When Sc4Zr5C8 in P-1, no. 2 is calculated with DFT (r2SCAN), the density ρ is 5.11 g/cm³, the E_compound − E_competing phases is 53 meV atom⁻¹, the atomization energy per atom is 7.01 eV/atom and the DOS at the Fermi level is 0.10 per eV per atom. We ran DFT (r2SCAN) on Au2GaGe3As in Pmma, no. 51 and found that its density ρ is 8.30 g/cm³, its E_compound − E_competing phases is 92 meV atom⁻¹, its atomization energy per atom is 3.49 eV/atom and its DOS at the Fermi level is 0.16 per eV per atom. We ran r2SCAN+rVV10 on Mg4Ga6Se13 in I-43m and found that its density ρ is 3.90 g/cm³, its E_compound − E_competing phases is 142 meV atom⁻¹ and its atomization energy per atom is 3.46 eV/atom. We ran DFT (r2SCAN) on ZrWCo4 in F-43m, no. 216 and found that its density ρ is 10.75 g/cm³, its E_compound − E_competing phases is 162 meV atom⁻¹, its atomization energy per atom is 5.42 eV/atom and its DOS at the Fermi level is 0.60 per eV per atom. We ran DFT (r2SCAN) on La5NiBi3 in P-62m and found that its density ρ is 8.13 g/cm³, its E_compound − E_competing phases is 53 meV atom⁻¹, its atomization energy per atom is 4.37 eV/atom and its DOS at the Fermi level is 0.81 per eV per atom. We ran r2SCAN+rVV10 on ZnInS2 in P-3m1, no. 164 and found that its density ρ is 4.69 g/cm³, its E_compound − E_competing phases is 86 meV atom⁻¹ and its atomization energy per atom is 3.37 eV/atom. When AgBiS2 in Pnma, no. 62 is calculated with DFT (r2SCAN), the density ρ is 6.26 g/cm³, the E_compound − E_competing phases is 21 meV atom⁻¹ and the atomization energy per atom is 3.06 eV/atom. Experimentally, AgBiS2 (matildite, P-3m1) has a density of 6.99 g/cm³ (calculated from X-ray cell). We ran DFT (r2SCAN) on Bi2Sc3Hf4N6 in P-3m1 and found that its density ρ is 10.10 g/cm³, its E_compound − E_competing phases is 72 meV atom⁻¹, its atomization energy per atom is 6.40 eV/atom and its DOS at the Fermi level is 0.27 per eV per atom. We ran DFT (r2SCAN) on Cu3O4 in C2/m, no. 12 and found that its density ρ is 5.83 g/cm³, its E_compound − E_competing phases is 48 meV atom⁻¹, its atomization energy per atom is 3.91 eV/atom and its DOS at the Fermi level is 0.24 per eV per atom. We ran DFT (r2SCAN) on Pt in P6_3/mmc, no. 194 and found that its density ρ is 21.14 g/cm³, its E_compound − E_competing phases is 23 meV atom⁻¹, its atomization energy per atom is 5.66 eV/atom and its DOS at the Fermi level is 1.78 per eV per atom. Measurements on Pt (fcc, Fm-3m) find a density of 21.4 g/cm³ (293 K) and a cohesive energy of 5.84 eV per atom. We ran r2SCAN+rVV10 on Cs2TeSe2 in Cmc2_1, no. 36 and found that its density ρ is 4.76 g/cm³, its E_compound − E_competing phases is -58 meV atom⁻¹ and its atomization energy per atom is 2.93 eV/atom. We ran DFT (r2SCAN) on NaTl2Ba(BO3)3 in R3, no. 146 and found that its density ρ is 6.22 g/cm³, its E_compound − E_competing phases is 47 meV atom⁻¹ and its atomization energy per atom is 5.29 eV/atom. When W3Te2Se4 in C2/m, no. 12 is calculated with r2SCAN+rVV10, the density ρ is 8.89 g/cm³, the E_compound − E_competing phases is 53 meV atom⁻¹, the atomization energy per atom is 4.95 eV/atom and the DOS at the Fermi level is 0.19 per eV per atom. We ran DFT (r2SCAN) on MnGe in Pnma, no. 62 and found that its density ρ is 7.40 g/cm³ and its atomization energy per atom is 3.52 eV/atom. We ran r2SCAN+U on MgO in Fm-3m, no. 225 and found that its density ρ is 3.60 g/cm³. When MgO (Fm-3m) is measured, the density is 3.58 g/cm³ (magnesia). We ran DFT (r2SCAN) on Hf3AlB4 in P-6m2, no. 187 and found that its density ρ is 10.15 g/cm³, its E_compound − E_competing phases is 35 meV atom⁻¹, its atomization energy per atom is 6.82 eV/atom and its DOS at the Fermi level is 0.26 per eV per atom.